monoclinic W₂MoS₃Se₃ [No. 8], two-dimensional (2D) nanosheet, 1-layer slab by PBE+D3(BJ) -> formation energy from the elements -0.68 eV/atom